Simulation summary

r2SCAN+D3(BJ)-ATM run on copper trifluoride (space group No. 182), neutral O in an interstitial position (O_i), 24-atom simulation cell (remark: doubtful: the cells may be in different spin or electronic states, so their differences needn't come from the stated change) finished: net spin moment of the cell = 0.000 μB
rev-vdW-DF2 run on CsRbZn2P2 (space group No. 164), Cs-site Ba (BaCs), sublattice concentration 1/4 (remark: doubtful) finished: net spin moment of the cell = 0.202 μB, largest spin moment on one atom = 0.014 μB
r2SCAN+D3(BJ) run on ordered Ge0.75Si0.25C (space group No. 187), neutral Ge monovacancy (VGe) (site 2 of 2), 32-atom simulation cell finished: net spin moment of the cell = 4 μB, largest spin moment on one atom = 0.522 μB
MGGAC run on davemaoite (monocalcium silicate) (space group No. 221), O-site H (HO), sublattice concentration 1/24 finished: net spin moment of the cell = 1.003 μB, largest spin moment on one atom = 0.195 μB
r2SCAN+rVV10 run on NbCoGe (space group F-43m), neutral Nb vacancy, 48-atom cell finished: net spin moment of the cell = 1 μB, largest spin moment on one atom = 0.436 μB
r2SCAN+rVV10 run on alpha-PbO2-type tin(IV) oxide (space group No. 60), Sn-site Cu (CuSn), sublattice concentration 1/16 finished: net spin moment of the cell = 1 μB, largest spin moment on one atom = 0.525 μB
N12 run on InGa3Al3N7 (space group No. 160), neutral Ga monovacancy (VGa) (site 1 of 3), 42-atom simulation cell (remark: doubtful: the moment doesn't fit the electron count, so bands are partly filled on this k-mesh) finished: net spin moment of the cell = 2.861 μB, largest spin moment on one atom = 0.543 μB
r2SCAN+rVV10 run on Si2N2O (space group Cmc21), Mn substituting for Si, 1 in 16 finished: net spin moment of the cell = 3 μB, largest spin moment on one atom = 2.458 μB
BEEF-vdW run on Rb2LiAlH6 (space group P-3m1), neutral Li vacancy, 60-atom cell finished: net spin moment of the cell = 0.984 μB, largest spin moment on one atom = 0.033 μB
mBEEF run on vacancy-ordered double perovskite Rb2ZrCl6 (space group Fm-3m), neutral H interstitial, 36-atom cell finished: net spin moment of the cell = 1 μB, largest spin moment on one atom = 0.488 μB
DFT (r2SCAN) run on Sr2Bi2O2S3 (space group C2/m), P substituting for O, 1 in 6 finished: net spin moment of the cell = 1 μB, largest spin moment on one atom = 0.511 μB
vdW-DF2 run on Sr3Al2Hf3O12 (space group No. 146), neutral Al monovacancy (VAl) (site 1 of 2), 40-atom simulation cell finished: net spin moment of the cell = 3 μB, largest spin moment on one atom = 0.652 μB
DFT (PBEsol) run on n = 2 Ruddlesden–Popper Sr3Ti2O7, Ti-site Mg (MgTi), sublattice concentration 1/8 (remark: doubtful: the moment doesn't fit the electron count, so bands are partly filled on this k-mesh) finished: net spin moment of the cell = 1.719 μB, largest spin moment on one atom = 0.173 μB
DFT (r2SCAN) run on cadmium pyroborate (space group P-1), boron-site zinc (site 1 of 2), 1 out of 8 finished: net spin moment of the cell = 1 μB, largest spin moment on one atom = 0.189 μB
DFT (r2SCAN) run on chalcopyrite magnesium germanium diphosphide, Mg-site Ag (AgMg), x_Ag = 6.25% (remark: doubtful: the moment doesn't fit the electron count, so bands are partly filled on this k-mesh) finished: net spin moment of the cell = 0.775 μB, largest spin moment on one atom = 0.103 μB
DFT (r2SCAN) run on ordered W0.5Mo0.5Se2 (space group No. 187), W-site Fe (FeW), sublattice concentration 1/4 finished: net spin moment of the cell = 2 μB, largest spin moment on one atom = 2.550 μB